Computed values

Compound  Case  Method  Remark  Result
hydroxylated (111) surface of bixbyite-type In2O3 with a bridging OH coverage of 3.4 nm⁻²  surface In atom (bonded to 5 O, and to O of the adsorbate; 1.4 Å below the adsorbate-free surface's top heavy atom; one of 2 alike) beside the adsorbed product of the step OH* + MeOH → OMe* + H2O, coverage 0.56 per nm²  PBEsol ΔSCF on r²SCAN+rVV10 geometries  the product may have lower forms  In 3d5/2 core-level shift with respect to the substrate line 0.16 eV
bare InP(110)  surface In atom (bonded to 2 P, and to F and N of the adsorbate; 0.5 Å below the adsorbate-free surface's top heavy atom) beside reacted NF3 (split into N (on In and P), 2 × F (on P) and F (on In)), coverage 0.68 per nm²  r²SCAN ΔSCF on r²SCAN+rVV10 geometries  its lab check passed, but had no case like this; other products may be lower  In 3d5/2 core-level shift with respect to the substrate line 0.14 eV; initial-state contribution to the substrate-referenced indium 3d5/2 binding-energy shift -0.38 eV; relaxation contribution to the In 3d5/2 chemical shift with respect to the substrate peak 0.52 eV